DFT results

r2SCAN+rVV10 gives the lanthanum bismuth telluride La4Bi3Te in I4/mmm an incompressibility of 55 GPa.